Crystal	Symmetry	Theory	Result
V6InSn	Pm-3, No. 200	r²SCAN	bulk modulus 113 GPa
YAu2Si	Pnma, No. 62	r²SCAN	permittivity at 633 nm (ε1) 6.0; permittivity at 633 nm (ε2) 21
La3FeAlS7	P63, No. 173	r²SCAN	gap slope with pressure -7.6 meV/GPa; calculated gap slope with log volume 0.45 eV; calculated least direct gap slope with log volume 0.30 eV; log moment slope with log volume 0.20; hydrostatic bulk modulus 58.9 GPa
PdPt	Pmmn, No. 59	r²SCAN	unscreened plasma energy of free electrons 6.71 eV; least unscreened plasma energy over polarisations 6.43 eV; plasmonic quality −ε1/ε2 at 633 nm 0.99; sunlight absorbed by an opaque piece 22 %; daylight through a 10 nm film 20 %; width of hyperbolic range 0.00 eV